First-principles data

[MACE-MPA-0 (machine-learned potential)] NiCoBa2Sb2 (P-6m2): C44 = 20.93 GPa, polycrystalline Poisson's ratio ν (Hill average) = 0.312, longitudinal sound speed in the polycrystalline material = 3.420 km/s, transverse acoustic velocity vT in polycrystalline form = 1.788 km/s, Debye temperature (elastic) = 193.9 K
[PET-OMAD-S (machine-learned potential)] Zr3YN4 (P63/mmc): C44 = 151.7 GPa, polycrystalline Poisson's ratio ν (Hill average) = 0.239, longitudinal sound speed in the polycrystalline material = 7.504 km/s, transverse acoustic velocity vT in polycrystalline form = 4.394 km/s, Debye temperature (elastic) = 628.5 K
[SevenNet-l3i5 (machine-learned potential)] TiSrBaS4 (I4mm): C44 = 22.09 GPa, polycrystalline Poisson's ratio ν (Hill average) = 0.296, longitudinal sound speed in the polycrystalline material = 4.841 km/s, transverse acoustic velocity vT in polycrystalline form = 2.607 km/s, Debye temperature (elastic) = 296.2 K
[PET-OMat-S (machine-learned potential)] MoVP2 (P63/mmc): C44 = 198.6 GPa, polycrystalline Poisson's ratio ν (Hill average) = 0.205, longitudinal sound speed in the polycrystalline material = 7.639 km/s, transverse acoustic velocity vT in polycrystalline form = 4.651 km/s, Debye temperature (elastic) = 636.3 K